Calculated properties

With PBEsol, we obtain for a K dopant on a Sr site in Al9Y2Sr [R-3m, No. 166] (1 in 4) an electronic density of states near the Fermi level (within about 0.4 eV) of 0.435 states/eV per atom.

Calculations on neutral B in an interstitial position in Y6Ge2As3Se [P-1, No. 2] (36-atom cell, from the pure elements) with PET-MAD-S 1.6 (machine-learned potential) yield a formation energy E_f of 0.15 eV.